[HSE06 hybrid DFT] an O vacancy near the interface of Al2O3 on GaN(0001), 3.6 Å into the amorphous Al2O3 from interface 1, the Ga face, (0001), of GaN against Al2O3, at a site bonded to 3 Al, Fermi level at the VBM of GaN, against O2 molecules (remark: one site in one model; a lower structure may be missing; not checked against measurements): ΔEf, charge state +2 = 0.91 eV